Calculated properties

H$_{2}$O* + Br* → HBr* + OH* on Si-terminated tetragonal MoSi$_{2}$(112) / harmonic transition-state theory on RPBE//rev-vdW-DF2 (remark: a lower minimum lies just before the saddle) / log₁₀(k$_{1}$/s⁻¹), forward step, per site with θ = 1 for each adsorbed reactant, T = 200 °C: 9.0 / log₁₀(k$_{1}$/s⁻¹), forward step, per site with θ = 1 for each adsorbed reactant, T = 300 °C: 9.4 / log₁₀(k$_{1}$/s⁻¹), forward step, per site with θ = 1 for each adsorbed reactant, T = 400 °C: 9.7
amorphous HfO$_{2}$ layer contacted on both sides by W(110), W atom (bonded to 1 O at 2.18 Å and 8 W at 2.66 to 3.21 Å; in the electrode's outer plane) in a stack / PBEsol ΔSCF on r2SCAN geometries (remark: atoms' shifts narrowly missed their lab check; one small model of the interface; the stack has a lower, rebuilt form) / Fermi-level-referenced W 4f7/2 binding energy (calibrated with one measured line): 31.30 eV / relative W 4f binding energy (mean line inside the electrode set to zero): 0.17 eV / initial-state (IS) term of the W 4f core-level shift (CLS) with the mean line inside the electrode set to zero: 0.36 eV / final-state (screening) contribution to the W 4f binding-energy shift, referenced to the electrode-interior average: -0.19 eV
reaction Mo(PhMe)2* + O* → Mo(PhMe)* + cyclo[C(CH3)(O)CHCHCHCHCH]* on Mo(110) / harmonic transition-state theory on rev-vdW-DF2 (remark: this method missed its lab check on barriers; the path may rise further; only an estimate, as no saddle converged) / log₁₀(k$_{1}$/s⁻¹), forward step, per site with θ = 1 for each adsorbed reactant, T = 200 °C: -0.6 / log₁₀(k$_{1}$/s⁻¹), forward step, per site with θ = 1 for each adsorbed reactant, T = 300 °C: 1.5 / log₁₀(k$_{1}$/s⁻¹), forward step, per site with θ = 1 for each adsorbed reactant, T = 400 °C: 3.0 / log10 of the reverse rate constant in s⁻¹ at 300 °C, per site at unit coverages: -10.9
bare CoSi2(111), ending in a Si-Co-Si trilayer, reaction H2 → H* + H*, 1.10 nm² cell / RPBE//r2SCAN+rVV10 (remark: r2SCAN+rVV10 missed its lab check on barriers) / ΔE‡ (from the adsorbed state): 0.57 eV / transition-state energy referenced to the reactants at infinite separation: 0.56 eV
N<sub>2</sub> substituting for Se in freestanding monolayer 2H-WSe<sub>2</sub> / hybrid DFT (HSE06) (remark: the same atoms are lower as another defect; a lower bound, as the guest's own compounds aren't counted; not checked against measurements) / formation energy of the neutral defect under W-rich conditions, with μ_N referenced to N$_{2}$ gas: 2.62 eV / formation energy of the neutral defect under Se-rich conditions, with μ_N referenced to N$_{2}$ gas: 3.59 eV
pristine (001) facet of C54-type TiSi$_{2}$, surface Ti atom (bonded to 8 Si, and to Cl and Mo of the adsorbate; level with the adsorbate-free surface's top heavy atom) beside intact adsorbed MoO2Cl2, surface concentration Γ = 0.64 nm⁻² / r2SCAN ΔSCF on r2SCAN+rVV10 geometries (remark: its lab check passed, but had no case like this; the thin slab distorts; the surface is metastable, as it has a lower form; partly dissociated, with a bond stretched by over 18%; at best metastable, as a reacted form is lower) / Ti 2p3/2 core-level shift with respect to the substrate line: 0.64 eV / initial-state contribution to the Ti 2p3/2 core-level shift relative to the substrate peak: 0.91 eV / final-state contribution to the Ti 2p3/2 core-level shift relative to the substrate peak: -0.27 eV
MgO [Fm-3m], Au on Mg's site, in its lowest form at each charge / DFT (r2SCAN) (remark: not checked against measurements) / relaxation volume in charge state -1 with the Fermi level at the valence band maximum: 14.7 Å³ / trace of the relaxation volume tensor for q = -1, E$_{F}$ at the CBM: 4.9 Å³ / ∂E^f/∂ε$_{biax}$, (001) plane, tensile ε > 0, q = -1, E$_{F}$ = VBM: -213 meV/% / strain derivative of the defect formation energy under uniaxial tension along [110], charge state -1, Fermi level at the VBM: -101 meV/%
dissociative electron capture by gaseous VOCl$_{3}$ to give VOCl$_{2}$⁻ and atomic chlorine / CCSD(T)//ωB97X-D3(BJ) (remark: not checked against measurements; some of this molecule's thresholds have a large triples correction) / thermochemical threshold at 0 K: 0.76 eV